- ZrNbNO3(100) (space group P21), 14.9 Å thick: hybrid DFT (HSE06) computed direct band gap 3.875 eV
- Ca4Se3(10-11) (space group R-3m), 3.5 Å thick: DFT (r2SCAN) mean nearest-neighbour distance 2.855 Å, z_max − z_min of the slab's atomic positions 2.273 Å, shortest interatomic distance 2.790 Å
- TaNbMoP3 (space group P3m1): TASK density of states within about 0.4 eV of the Fermi energy 0.327 states/eV per atom
- In4SeS (space group Pm): DFT (r2SCAN) volume 25.8 Å^3/atom
- Ta2Mo5 (space group R-3m): MACE-MPA-0 (machine-learned potential) incompressibility 307 GPa
- InGaSn2 (space group P4/mmm), zinc substitutional on gallium, sublattice concentration 1/8: hybrid DFT (HSE06) (remark: doubtful: the cells may differ in a second way, such as a distortion that only some of them made, so their differences needn't come from the stated change) density of states within about 0.4 eV of the Fermi energy 0.431 states/eV per atom
- Au4In2Sb (space group R-3m): DFT (PBEsol) density of states within about 0.2 eV of the Fermi energy 0.402 states/eV per atom
- ZrNb2N3 (space group P-6m2), neutral nitrogen monovacancy (site 2 of 3), 48-atom simulation cell, with respect to the elemental phases: MACE-MPA-0 (machine-learned potential) formation energy 1.92 eV
- MgCdZn2Se4(010) (space group Cm), 8.2 Å thick: DFT-LDA (remark: doubtful: it includes the strain energy of another functional's geometry) surface energy σ 0.47 J/m²
- Cu2SiSe3 (space group Cmc21): DFT-LDA directionally averaged hole effective mass (harmonic mean) 0.648 m0
- EuCuOSe (space group P4/nmm), (100) surface, 7.8 Å film: DFT (PBEsol) net spin moment 1.55 Bohr magnetons per atom
- Ba2SnTeS6 (space group Pmn21): hybrid DFT (HSE06) (remark: doubtful: the result may have an error that comes from the set-up or the analysis) median optical transition energy E_med 4.593 eV